DFT results

When ordered Ga0.5Al0.5As0.5P0.5 [R3m, #160] is calculated with derived from AFQMC on cohesion (with the RPA's size correction), the correlation energy contribution to cohesion is 1.65 eV/atom.